With r2SCAN, we obtain for intermetallic Ta$_{3}$MnRu$_{4}$ [Pmmm, orthorhombic] a mean Bader basin volume (Ta) of 13.1 Å³, a mean Bader basin volume (Mn) of 11.1 Å³ and a mean Bader basin volume (Ru) of 18.0 Å³.

With r2SCAN, we obtain for Y6P5Se [C2/m] a mean Bader basin volume (Y) of 15.1 Å³, a mean Bader basin volume (P) of 31.0 Å³ and a mean Bader basin volume (Se) of 31.1 Å³.

Calculations on Ir$_{3}$Te$_{4}$Se$_{2}$ [C2/m, monoclinic] with r2SCAN yield a mean Bader basin volume (Ir) of 19.8 Å³, a mean Bader basin volume (Te) of 25.6 Å³ and a mean Bader basin volume (Se) of 22.9 Å³.

With r²SCAN+U, we obtain for yttrium titanium vanadium oxide (Y$_{2}$TiVO$_{6}$) [P2$_{1}$/c, monoclinic] a mean Bader basin volume (Y) of 12.1 Å³, a mean Bader basin volume (Ti) of 6.7 Å³, a mean Bader basin volume (V) of 9.2 Å³ and a mean Bader basin volume (O) of 12.4 Å³.

Calculations on barium iron protactinium sulfide (Ba$_{2}$FePaS$_{5}$) [Cmc2$_{1}$, orthorhombic] with r²SCAN+rVV10 yield a mean Bader basin volume (Ba) of 25.7 Å³, a mean Bader basin volume (Fe) of 13.0 Å³, a mean Bader basin volume (Pa) of 19.3 Å³ and a mean Bader basin volume (S) of 29.1 Å³.

Calculations on Na2MnBr2Cl2 [Cmmm] with r²SCAN+U+rVV10 yield a mean Bader basin volume (Na) of 9.1 Å³, a mean Bader basin volume (Mn) of 12.0 Å³, a mean Bader basin volume (Br) of 38.6 Å³ and a mean Bader basin volume (Cl) of 33.2 Å³.

Calculations on cadmium niobium oxide (Cd$_{2}$Nb$_{2}$O$_{7}$) [Ima2, orthorhombic] with r2SCAN yield a mean Bader basin volume (Cd) of 15.3 Å³, a mean Bader basin volume (Nb) of 8.8 Å³ and a mean Bader basin volume (O) of 13.2 Å³.

With r2SCAN, we obtain for cerium nickel copper silicide (Ce$_{2}$Ni$_{3}$CuSi$_{4}$) [P-4m2, tetragonal] a mean Bader basin volume (Ce) of 18.6 Å³, a mean Bader basin volume (Ni) of 14.4 Å³, a mean Bader basin volume (Cu) of 13.6 Å³ and a mean Bader basin volume (Si) of 15.1 Å³.

With r2SCAN, we obtain for barium iridium sulfide (BaIr$_{4}$S$_{8}$) [C2/m, monoclinic] a mean Bader basin volume (Ba) of 25.5 Å³, a mean Bader basin volume (Ir) of 15.8 Å³ and a mean Bader basin volume (S) of 19.0 Å³.

Calculations on strontium nickel germanide (SrNi$_{4}$Ge$_{4}$) [I4/m, tetragonal] with r2SCAN yield a mean Bader basin volume (Sr) of 20.0 Å³, a mean Bader basin volume (Ni) of 15.5 Å³ and a mean Bader basin volume (Ge) of 16.7 Å³.

With r2SCAN, we obtain for lead zinc titanium oxide (PbZnTi$_{2}$O$_{6}$) [C2/c, monoclinic] a mean Bader basin volume (Pb) of 22.8 Å³, a mean Bader basin volume (Zn) of 11.6 Å³, a mean Bader basin volume (Ti) of 7.9 Å³ and a mean Bader basin volume (O) of 16.1 Å³.

With r2SCAN, we obtain for intermetallic LaHfTiIr$_{2}$ [I-4m2, tetragonal] a mean Bader basin volume (La) of 22.3 Å³, a mean Bader basin volume (Hf) of 14.8 Å³, a mean Bader basin volume (Ti) of 11.2 Å³ and a mean Bader basin volume (Ir) of 29.0 Å³.